Calculated properties

With r2SCAN+rVV10, we obtain for Ba2AuSe (Cmcm) (remark: metallic, and in good metals electrons carry most of the heat) a bulk modulus divided by modulus of rigidity of 2.23, a longitudinal sound velocity of 2.91 km/s, a transverse sound velocity of 1.54 km/s, a mean sound speed of 1.72 km/s, a characteristic Debye temperature Θ of 157 K and a κph,min of 0.31 W/m·K.

Calculations on HfNiCu (Cmcm) with r2SCAN (remark: metallic, and in good metals electrons carry most of the heat) yield a bulk modulus divided by modulus of rigidity of 2.49, a longitudinal sound velocity of 4.73 km/s, a transverse sound velocity of 2.42 km/s, a mean sound speed of 2.71 km/s, a characteristic Debye temperature Θ of 332 K and a κph,min of 0.90 W/m·K.

Calculations on Bi2SnS4 (C2/m) with r2SCAN+rVV10 yield a bulk modulus divided by modulus of rigidity of 2.29, a longitudinal sound velocity of 3.44 km/s, a transverse sound velocity of 1.80 km/s, a mean sound speed of 2.02 km/s, a characteristic Debye temperature Θ of 200 K and a κph,min of 0.43 W/m·K.

With r2SCAN+rVV10, we obtain for HfSnS3 (Pnma) a bulk modulus divided by modulus of rigidity of 1.53, a longitudinal sound velocity of 3.33 km/s, a transverse sound velocity of 1.97 km/s, a mean sound speed of 2.18 km/s, a characteristic Debye temperature Θ of 226 K and a κph,min of 0.49 W/m·K.

Calculations on Y6ScZn2 (C2/m) with r2SCAN (remark: metallic, and in good metals electrons carry most of the heat) yield a bulk modulus divided by modulus of rigidity of 1.95, a longitudinal sound velocity of 4.10 km/s, a transverse sound velocity of 2.26 km/s, a mean sound speed of 2.52 km/s, a characteristic Debye temperature Θ of 249 K and a κph,min of 0.53 W/m·K.

With r2SCAN, we obtain for Ca2MnNi3Ge4 (P-4m2) (remark: metallic, and in good metals electrons carry most of the heat) a bulk modulus divided by modulus of rigidity of 2.09, a longitudinal sound velocity of 5.12 km/s, a transverse sound velocity of 2.76 km/s, a mean sound speed of 3.09 km/s, a characteristic Debye temperature Θ of 360 K and a κph,min of 0.91 W/m·K.

With r2SCAN+rVV10, we obtain for C19H12CoN4O4 (Cc) a bulk modulus divided by modulus of rigidity of 2.44, a longitudinal sound velocity of 4.20 km/s, a transverse sound velocity of 2.16 km/s, a mean sound speed of 2.42 km/s, a characteristic Debye temperature Θ of 335 K and a κph,min of 1.0 W/m·K.

With r2SCAN+rVV10, we obtain for C11H21NO4 (P21) a bulk modulus divided by modulus of rigidity of 1.73, a longitudinal sound velocity of 4.10 km/s, a transverse sound velocity of 2.35 km/s, a mean sound speed of 2.61 km/s, a characteristic Debye temperature Θ of 393 K and a κph,min of 1.3 W/m·K.

Calculations on Ba4Te3F2 (C2/m) with r2SCAN+rVV10 yield a bulk modulus divided by modulus of rigidity of 2.08, a longitudinal sound velocity of 3.31 km/s, a transverse sound velocity of 1.79 km/s, a mean sound speed of 2.00 km/s, a characteristic Debye temperature Θ of 184 K and a κph,min of 0.37 W/m·K.

With r2SCAN, we obtain for Ba2Zn4Ga3Al (P-4m2) (remark: metallic, and in good metals electrons carry most of the heat) a bulk modulus divided by modulus of rigidity of 1.49, a longitudinal sound velocity of 4.14 km/s, a transverse sound velocity of 2.47 km/s, a mean sound speed of 2.73 km/s, a characteristic Debye temperature Θ of 290 K and a κph,min of 0.64 W/m·K.

Calculations on Sc5Rh4Ir (P4/mmm) with r2SCAN (remark: metallic, and in good metals electrons carry most of the heat) yield a bulk modulus divided by modulus of rigidity of 2.36, a longitudinal sound velocity of 5.43 km/s, a transverse sound velocity of 2.82 km/s, a mean sound speed of 3.16 km/s, a characteristic Debye temperature Θ of 369 K and a κph,min of 0.95 W/m·K.

Calculations on WCoPt (Imm2) with r2SCAN (remark: metallic, and in good metals electrons carry most of the heat) yield a bulk modulus divided by modulus of rigidity of 2.20, a longitudinal sound velocity of 5.02 km/s, a transverse sound velocity of 2.67 km/s, a mean sound speed of 2.98 km/s, a characteristic Debye temperature Θ of 370 K and a κph,min of 1.0 W/m·K.

With r2SCAN, we obtain for Sc2MnAg (P4/mmm) (remark: metallic, and in good metals electrons carry most of the heat) a bulk modulus divided by modulus of rigidity of 2.23, a longitudinal sound velocity of 4.70 km/s, a transverse sound velocity of 2.49 km/s, a mean sound speed of 2.79 km/s, a characteristic Debye temperature Θ of 307 K and a κph,min of 0.74 W/m·K.

Calculations on Hf3Zr3CoAs2 (P-62m) with r2SCAN (remark: metallic, and in good metals electrons carry most of the heat) yield a bulk modulus divided by modulus of rigidity of 1.64, a longitudinal sound velocity of 5.04 km/s, a transverse sound velocity of 2.92 km/s, a mean sound speed of 3.24 km/s, a characteristic Debye temperature Θ of 362 K and a κph,min of 0.85 W/m·K.

Calculations on HfZrIn2 (P4/mmm) with r2SCAN (remark: metallic, and in good metals electrons carry most of the heat) yield a bulk modulus divided by modulus of rigidity of 1.79, a longitudinal sound velocity of 4.35 km/s, a transverse sound velocity of 2.46 km/s, a mean sound speed of 2.74 km/s, a characteristic Debye temperature Θ of 293 K and a κph,min of 0.66 W/m·K.

With r2SCAN, we obtain for CrPd8 (I4/mmm) (remark: metallic, and in good metals electrons carry most of the heat) a bulk modulus divided by modulus of rigidity of 3.88, a longitudinal sound velocity of 4.61 km/s, a transverse sound velocity of 2.02 km/s, a mean sound speed of 2.28 km/s, a characteristic Debye temperature Θ of 277 K and a κph,min of 0.80 W/m·K.